First-principles data

crystal & symmetry & theory & result \\
\hline
V6Ru5Ir & P2/m & r²SCAN & E$_{f}$ -0.35 eV atom⁻¹ \\
yttrium tin fluoride (YSnF$_{7}$) & P2$_{1}$/c & r²SCAN & average Bader volume per Y atom 11.7 Å³; average Bader volume per Sn atom 9.2 Å³; average Bader volume per F atom 15.1 Å³ \\
Ca3Pd2Pt & P4/mmm & r²SCAN & E$_{f}$ -0.76 eV atom⁻¹ \\
Tl$_{2}$MoI$_{4}$Cl$_{2}$ & P$\bar{1}$ & r²SCAN+U+rVV10 & average electron effective mass 1.90 m0 \\